Simulation summary

P$_{2}$Te (No. 12) by r2SCAN+rVV10 => nearest-neighbour spacing d(P–P) 2.20 angstrom, first-neighbor distance r(P–Te) 2.53 angstrom
Hf$_{3}$Zn$_{2}$Ga$_{4}$ (No. 12) by DFT (r2SCAN) => first-neighbor distance r(Zn–Ga) 2.43 angstrom, first-neighbor distance r(Hf–Ga) 2.88 angstrom
Cs$_{2}$RbPaSe$_{4}$ (No. 10) by r2SCAN+rVV10 => first-neighbor distance r(Pa–Se) 2.68 angstrom, first-neighbor distance r(Rb–Se) 3.32 angstrom, first-neighbor distance r(Cs–Se) 3.46 angstrom
Rb$_{2}$MnCl$_{5}$ (No. 107) by r2SCAN+U+rVV10 => first-neighbor distance r(Mn–Cl) 2.30 angstrom, first-neighbor distance r(Rb–Cl) 3.41 angstrom
MgVRh$_{2}$ (No. 225) by DFT (r2SCAN) => first-neighbor distance r(Mg–Rh) 2.63 angstrom, first-neighbor distance r(V–Rh) 2.63 angstrom
Ca3Ag4Si4 (Immm) by DFT (r2SCAN) => nearest-neighbour spacing d(Si–Si) 2.30 angstrom, first-neighbor distance r(Ag–Si) 2.48 angstrom, first-neighbor distance r(Ca–Si) 3.19 angstrom
Y$_{5}$Mg (No. 8) by DFT (r2SCAN) => first-neighbor distance r(Y–Mg) 3.38 angstrom, nearest-neighbour spacing d(Y–Y) 3.42 angstrom
Cs$_{2}$HgBrCl$_{3}$ (No. 71) by r2SCAN+rVV10 => first-neighbor distance r(Hg–Cl) 2.64 angstrom, first-neighbor distance r(Hg–Br) 2.74 angstrom, first-neighbor distance r(Cs–Cl) 3.41 angstrom
Cr$_{3}$NiB$_{6}$ (No. 38) by DFT (r2SCAN) => nearest-neighbour spacing d(B–B) 1.70 angstrom, first-neighbor distance r(Ni–B) 2.10 angstrom, first-neighbor distance r(Cr–B) 2.12 angstrom
Sc3Ni (Pnma) by DFT (r2SCAN) => first-neighbor distance r(Sc–Ni) 2.53 angstrom
LiAgS (No. 67) by DFT (r2SCAN) => first-neighbor distance r(Ag–S) 2.40 angstrom, first-neighbor distance r(Li–S) 2.46 angstrom
CoNi$_{2}$Zn (No. 47) by DFT (r2SCAN) => nearest-neighbour spacing d(Ni–Ni) 2.45 angstrom, first-neighbor distance r(Co–Ni) 2.47 angstrom, first-neighbor distance r(Ni–Zn) 2.52 angstrom